crystal	symmetry	system	theory	remark	E<sub>form</sub> [eV]
AlCu<sub>6</sub>Ag<sub>7</sub>	No. 6	v<sub>Ag</sub><sup>×</sup> center (next to 8 Ag, 2 Al and 2 Cu), 28-atom simulation cell, with respect to the elemental phases	DFT-LDA	doubtful: it includes the strain energy of another functional's geometry	0.96
Bi<sub>2</sub>O<sub>2</sub>S	No. 164	v<sub>Bi</sub><sup>×</sup> center, 30-atom simulation cell, with respect to the elemental phases	PBE+D3(BJ)	-	5.14
Mg3ZnS3O	Amm2	neutral Mg vacancy (next to 2 O), 32-atom cell, from the pure elements	SevenNet-l3i5+D3(BJ) (machine-learned potential)	-	4.64
CdS	I-4m2	neutral Cd vacancy, under +2% of biaxial strain in the (001) plane, 32-atom cell, Cd-rich	MACE-MPA-0 (machine-learned potential)	-	2.63
Zr<sub>3</sub>CN<sub>2</sub>	No. 164	v<sub>Zr</sub><sup>×</sup> center (next to 3 C and 3 N), 24-atom simulation cell, with respect to the elemental phases	DFT-LDA	doubtful: it includes the strain energy of another functional's geometry	6.11
orthorhombic AgAs2CuS2	Pmn2_1, #31	neutral Cu on the Ag site, supercell size: 24 atoms, reference: pure elements	GGA-PBE	-	-0.24
Nb<sub>2</sub>CN	No. 74	N<sub>C</sub><sup>×</sup> center (site 2 of 2), 32-atom simulation cell, with respect to the elemental phases	GGA-PBEsol	-	-1.25
rutile-type IrO<sub>2</sub>	-	v<sub>O</sub><sup>×</sup> center, 24-atom cell, Ir-rich growth conditions	GGA-PBE	-	2.11
Mg<sub>2</sub>GeSiO<sub>6</sub>	No. 146	Mg<sub>Ge</sub><sup>×</sup> center, 40-atom simulation cell, with respect to the elemental phases	MACE-MPA-0+D3(BJ) (machine-learned potential)	-	1.47
CdBiO2Cl	-	neutral Cd vacancy in a sheet, 20-atom cell, from the pure elements	SCAN	doubtful: it includes the strain energy of another functional's geometry	4.61
Al<sub>4</sub>NiCoRu<sub>2</sub>	No. 166	Ni<sub>Co</sub><sup>×</sup> center, 32-atom simulation cell, with respect to the elemental phases	GGA-PBE	doubtful: it includes the strain energy of another functional's geometry	-0.25
TiSiC2	P3m1	neutral Ti interstitial, 36-atom cell, from the pure elements	GGA-PBEsol	-	1.68
C1b SnMnAu	-	v<sub>Au</sub><sup>×</sup> center, 24-atom simulation cell, with respect to the elemental phases	GGA-PBEsol	-	1.63
AlMo<sub>2</sub>C MAX phase	-	v<sub>Al</sub><sup>×</sup> center, 32-atom simulation cell, with respect to the elemental phases	WC	doubtful: it includes the strain energy of another functional's geometry	2.62
hexagonal Ge<sub>2</sub>Bi<sub>2</sub>Te<sub>5</sub>	-	v<sub>Te</sub><sup>×</sup> center (next to 6 Ge), 36-atom simulation cell, with respect to the elemental phases	rev-vdW-DF2	-	2.31
cotunnite-type CaH2	Pnma	neutral F interstitial, 24-atom cell, Ca-rich	GGA-PBEsol	doubtful	-3.14
B5NP4	Cm	neutral B vacancy (site 3 of 5), 30-atom cell, from the pure elements	PBE+D3(BJ)	doubtful: it includes the strain energy of another functional's geometry	1.95
ordered AlAs<sub>0.25</sub>P<sub>0.75</sub>	No. 215	As<sub>Al</sub><sup>×</sup> center, 32-atom simulation cell, with respect to the elemental phases	PBE+D3	doubtful: it includes the strain energy of another functional's geometry	2.43
perovskite KMgF3	Pm-3m	neutral K vacancy, 40-atom cell, from the pure elements	SevenNet-0+D3(BJ) (machine-learned potential)	-	5.77
GeC	-	neutral C-on-Ge antisite in a sheet, 32-atom cell, Ge-rich	PET-OMat-S (machine-learned potential)	-	-0.35
ordered Ta<sub>0.25</sub>Nb<sub>0.75</sub>O<sub>2</sub>	No. 65	v<sub>Nb</sub><sup>×</sup> center (site 2 of 2), 24-atom simulation cell, with respect to the elemental phases	MACE-MPA-0 (machine-learned potential)	-	1.01
ordered Hf<sub>0.5</sub>Zr<sub>0.5</sub>N	No. 6	v<sub>N</sub><sup>×</sup> center (site 1 of 6), 24-atom simulation cell, with respect to the elemental phases	r²SCAN	doubtful	3.53
ReMoS<sub>2</sub>Se<sub>2</sub>	No. 1	Mo<sub>i</sub><sup>×</sup> center, 24-atom simulation cell, with respect to the elemental phases	PBE+D3(BJ)	doubtful: the cells may differ in a second way, such as a distortion that only some of them made, so their differences needn't come from the stated change	1.96
rock-salt PbSe	Fm-3m	neutral Se vacancy, 32-atom cell, Pb-rich	SevenNet-0 (machine-learned potential)	-	0.33
Al<sub>5</sub>Nb<sub>3</sub>	No. 47	v<sub>Al</sub><sup>×</sup> center (site 1 of 4), 32-atom cell, Nb-rich growth conditions	PET-OMAD-S (machine-learned potential)	-	2.05
Ge<sub>3</sub>C	No. 187	v<sub>Ge</sub><sup>×</sup> center (site 3 of 3), 32-atom cell, Ge-rich growth conditions	r²SCAN	-	0.32
GeSi<sub>11</sub>	No. 8	v<sub>Si</sub><sup>×</sup> center (site 9 of 11), 36-atom cell, Ge-rich growth conditions	optB88-vdW	doubtful: it includes the strain energy of another functional's geometry	2.85
GaS	-	v<sub>Ga</sub><sup>×</sup> center in a sheet, 36-atom cell, S-rich growth conditions	PET-OMat-S (machine-learned potential)	-	1.04
TiHfN	No. 65	v<sub>Ti</sub><sup>×</sup> center, 24-atom simulation cell, with respect to the elemental phases	GGA-PBEsol	-	3.72
C15 W<sub>2</sub>Hf	No. 227	v<sub>W</sub><sup>×</sup> center, 24-atom cell, Hf-rich growth conditions	r²SCAN	doubtful: it includes the strain energy of another functional's geometry	4.06
Ta<sub>4</sub>HfC<sub>5</sub>	No. 12	v<sub>C</sub><sup>×</sup> center (next to 6 Ta), 30-atom simulation cell, with respect to the elemental phases	SevenNet-l3i5 (machine-learned potential)	-	0.76
ScAl3O6	P-3m1	neutral Sc-on-Al antisite (5-fold site), 40-atom cell, from the pure elements	GGA-PBEsol	-	-0.06